DFT results

DFT (r2SCAN) gives W3NiB3 (Cmcm) a net magnetization of 0.0 μB per atom. DFT (r2SCAN) predicts that NiSn3Y (Cmmm) has a net magnetization of 0.0 μB per atom. HSEsol gives SnSrTe2 (Fd-3m) a net magnetization of 0.0 μB per atom. DFT (r2SCAN) predicts that MnFeSi (P-62m) has a net magnetization of 1.7 μB per atom. r2SCAN+U predicts that Ni2O8Si2Ti (Pc) has a net magnetization of 0.0 μB per atom. r2SCAN+rVV10 predicts that Fe2Ru8Si3Sn2Ti5 (C2/m) has a net magnetization of 0.0 μB per atom. DFT (r2SCAN) predicts that Hf2AgB3 (Cmcm) has a net magnetization of 0.0 μB per atom. DFT (r2SCAN) gives O10ScTaTi2Zn2 (Pmmn) a net magnetization of 0.0 μB per atom. DFT (r2SCAN) gives Ba3H6O3Sc2 (R-3c) a net magnetization of 0.0 μB per atom. r2SCAN+rVV10 gives Ag2MnO4Si (Pmn21) a net magnetization of 0.0 μB per atom. r2SCANh gives Ca8Ge15HgO40 (Pm) a net magnetization of 0.0 μB per atom. DFT (r2SCAN) predicts that HfIr (Cmcm) has a net magnetization of 0.0 μB per atom.